Calculated properties

Q: What does r2SCAN+rVV10 give for a sheet of PbClI (space group P3m1) (1 layer)?
A: The average nearest-neighbour interatomic distance is 3.025 Å, the thickness excluding van der Waals radii is 3.370 Å and the lattice parameter a is 4.439 Å.

Q: What does hybrid DFT (HSE06) give for the (11-20) face of Mg2 P2 Sr1 (space group P-3m1, #164) (8.6 Å slab)?
A: The average nearest-neighbour interatomic distance is 2.633 Å, the slab thickness between the outermost nuclei is 6.417 Å and the smallest interatomic separation is 2.519 Å.